Simulation summary

With r²SCAN, we obtain for a neutral Ag vacancy defect in CoAgAl2 (No. 225) (vs. pure elements, 32 atoms/cell) a defect formation enthalpy ΔHf of -1.3 eV.